With rev-vdW-DF2, we obtain for a parallel bilayer of CdI2-type ZnBr2 on ZrSe2 midway between AbC AbC and AbC BcA stacking (registry given bottom first, anions in caps, strained to a shared lattice constant a) (remark: not checked against measurements; sensitive to the choice of valence shells) an energy relative to AbC AbC stacking of 19.53 meV per unit cell and an interlayer spacing between the facing atomic planes of 3.259 Å.
Calculations on a parallel bilayer of CdI2-type CaCl2 in AbC CaB stacking (site letters run upward through the stack, cations lowercase and anions uppercase) with r2SCAN+rVV10 (remark: not checked against measurements) yield an energy relative to AbC AbC stacking of 57.36 meV per unit cell and an interlayer spacing between the facing atomic planes of 3.712 Å.